Calculated properties

With HSE06 hybrid DFT, we obtain for the Sr-Ta pair (Sr_Hf–Ta_Hf) in ferroelectric orthorhombic HfO₂ (remark: some electrons of Sr_Hf–Ta_Hf(-4) may be the host's own) a metastable (3-/4-) thermodynamic transition level above the valence band edge of 5.35 eV and a metastable (3-/4-) thermodynamic transition level below the conduction band edge of 0.73 eV.